1. distorted infinite-layer CaFeO2(110) surface, atoms: as cut, against: InP: r2SCAN ionisation energy I at the semilocal level 5.42 eV, semilocal EA 4.35 eV
2. tuite (tricalcium phosphate), (0001) slab, atoms: as cut: r2SCAN+rVV10 ionisation energy I at the semilocal level 3.62 eV, semilocal EA -2.71 eV